Simulation summary

Within r2SCAN on HSE06 geometries, interstitial carbon in beta-trisilicon tetranitride (charge +3, spin 1/2, about Cs symmetry, nucleus: N with 3 Si at 1.72 to 1.75 Å, 2.61 Å from the atom with the most spin) (remark: in a test radical the isotropic part was over 25% off the all-electron value) is found to have a ¹⁴N isotropic hyperfine coupling constant of 4.95 MHz and a ¹⁴N anisotropic hyperfine constant b (A∥ = a + 2b) of 1.22 MHz.